{"compound": "Nb2S3Se5W2", "space_group": "P3m1, no. 156", "system": "neutral vacant Nb site (Va_{Nb}) (next to 6 Se), vs. pure elements, 36 atoms/cell", "method": "rev-vdW-DF2", "remark": "doubtful: it includes the strain energy of another functional's geometry", "E_f [eV]": 4.00}
{"compound": "CHfNNb", "space_group": "R3m, no. 160", "system": "neutral vacant Hf site (Va_{Hf}), vs. pure elements, 28 atoms/cell", "method": "LDA", "remark": "doubtful: it includes the strain energy of another functional's geometry", "E_f [eV]": 4.98}